crystal & space group & case & theory & remark & result \\
\hline
Ag$_{3}$PSe$_{4}$ & P-43n & neutral phosphorus vacancy, 32-atom simulation cell & MS-PBEl & doubtful: the moment doesn't fit the electron count, so bands are partly filled on this k-mesh & calculated HOMO-LUMO gap 0.000 eV \\
Sc$_{2}$InAlN$_{4}$ & P4/mmm & neutral indium vacancy, 32-atom simulation cell & hybrid DFT (HSE06) & doubtful: the run may have ended in a false, metastable or unconverged electronic or spin state & calculated HOMO-LUMO gap 0.000 eV \\
Hg2SeTe & P-4m2 & Br substituting for Se, 1 in 8 & hybrid DFT (HSE06) & - & calculated HOMO-LUMO gap 0.000 eV \\
Ca$_{9}$Sn$_{3}$O$_{2}$ & P-3m1 & indium on the tin site (site 2 of 2), 1 of 6 replaced & DFT (PBEsol) & doubtful: the moment doesn't fit the electron count, so bands are partly filled on this k-mesh & calculated HOMO-LUMO gap 0.000 eV \\
zirconium trisulfide (ZrS$_{3}$) & - & chlorine on the sulfur site (3-fold site) in a sheet, Cl doping level: 8.33% & vdW-DF2 & - & calculated HOMO-LUMO gap 0.000 eV \\
In$_{2}$Ga$_{5}$GeP$_{2}$As$_{6}$ & Amm2 & long dopant–dopant distance & hybrid DFT (HSE06) & - & calculated HOMO-LUMO gap 0.000 eV \\
TaNb5As2P4 & P1 & W substituting for Ta, 1 in 4 & DFT (r2SCAN) & - & calculated HOMO-LUMO gap 0.000 eV \\
rhombohedral LaGaO3 & R-3c & P substituting for O, 4.17% P & DD-RSH-CAM & doubtful & calculated HOMO-LUMO gap 2.004 eV \\
akimotoite (magnesium metasilicate) & - & gold on the silicon site, Au doping level: 12.5% & DD-r²SCANH & - & calculated HOMO-LUMO gap 4.146 eV; net spin magnetic moment per cell 1 Bohr magnetons; maximum local spin moment 0.413 Bohr magnetons \\
3R delafossite YCuO$_{2}$ & - & phosphorus on the copper site, 1 of 13 replaced & DFT (PBEsol) & - & calculated HOMO-LUMO gap 0.676 eV \\
zinc metagermanate ilmenite & - & sodium on the germanium site, 1 of 8 replaced & PBE0 & - & calculated HOMO-LUMO gap 2.746 eV; net spin magnetic moment per cell 3 Bohr magnetons; maximum local spin moment 0.494 Bohr magnetons \\
cadmium cyanamide (CdCN$_{2}$) & R-3m & iron on the cadmium site, 1 of 13 replaced & M08-SO & - & calculated HOMO-LUMO gap 5.900 eV; net spin magnetic moment per cell 4 Bohr magnetons; maximum local spin moment 3.702 Bohr magnetons \\
CuInHf$_{2}$O$_{6}$ & R3 & neutral hafnium vacancy (site 1 of 2), 40-atom simulation cell & HSE06+D3(BJ) & - & calculated HOMO-LUMO gap 1.826 eV; net spin magnetic moment per cell 4 Bohr magnetons; maximum local spin moment 0.819 Bohr magnetons \\
In$_{6}$NAs$_{5}$ & Cm & - & r²SCAN+rVV10 & - & calculated HOMO-LUMO gap 0.018 eV \\
ordered AlP$_{0.2}$Sb$_{0.8}$ & I-4 & neutral phosphorus vacancy, 40-atom simulation cell & vdW-DF-cx & doubtful: the cell's symmetry or starting geometry may have kept it from a lower structure & calculated HOMO-LUMO gap 0.000 eV \\
Ge$_{6}$S$_{3}$Se$_{2}$Te & Cm & aluminum on the germanium site (next to 4 S, 1 Se and 1 Te), Al doping level: 5.56% & hybrid DFT (HSE06) & - & calculated HOMO-LUMO gap 0.000 eV \\
ordered Si$_{0.5}$Ge$_{0.5}$ & Imm2 & neutral silicon vacancy (site 3 of 5), 32-atom simulation cell & GFN1-xTB (tight binding) & - & calculated HOMO-LUMO gap 0.000 eV \\
M-type gadolinium tantalate & - & lithium on the tantalum site, 1 of 4 replaced & HISS & - & calculated HOMO-LUMO gap 3.487 eV; net spin magnetic moment per cell 24 Bohr magnetons; maximum local spin moment 6.946 Bohr magnetons \\
SnGe$_{5}$ & P6$_{3}$mc & bismuth on the germanium site (site 4 of 5), 1 of 40 replaced & hybrid DFT (HSE06) & - & calculated HOMO-LUMO gap 0.000 eV \\
CsZnInCl$_{6}$ & P312 & neutral fluorine in an interstitial position, 27-atom simulation cell & hybrid DFT (HSE06) & - & calculated HOMO-LUMO gap 2.366 eV; net spin magnetic moment per cell 1 Bohr magnetons; maximum local spin moment 0.538 Bohr magnetons \\
SrWF$_{5}$ & C2/c & molybdenum on the tungsten site, 1 of 4 replaced & DFT (r2SCAN) & doubtful & calculated HOMO-LUMO gap 1.504 eV \\
B4P2AsSb & R3m & neutral P vacancy (site 2 of 2), 72-atom cell & hybrid DFT (HSE06) & - & calculated HOMO-LUMO gap 0.000 eV \\
chalcopyrite zinc tin arsenide & - & - & optB86b-vdW & - & calculated HOMO-LUMO gap 0.020 eV \\
H$_{4}$FeO$_{2}$Br$_{2}$ & C2/m & - & M06-SX & - & calculated HOMO-LUMO gap 4.530 eV; maximum local spin moment 3.707 Bohr magnetons \\